DFT results

Mg-doped polar orthorhombic Hf0.5Zr0.5O2 (Pca2₁) with Mg on 3.12% of cation sites and charge-compensating vacancies on 1.56% of O sites, (111) film at +3% biaxial strain, one quasi-random Zr16Hf15MgO63 cell by r2SCAN+rVV10 → mean qB(Mg) 1.77 e, mean qB(Hf) 2.73 e, mean qB(Zr) 2.69 e, mean qB(O) -1.36 e
Mg-doped polar orthorhombic ZrO2 (Pca2₁) with Mg on 3.12% of cation sites and charge-compensating vacancies on 1.56% of O sites, (111) film at +1% biaxial strain, one quasi-random Zr31MgO63 cell by r2SCAN+rVV10 → mean qB(Mg) 1.77 e, mean qB(Zr) 2.69 e, mean qB(O) -1.35 e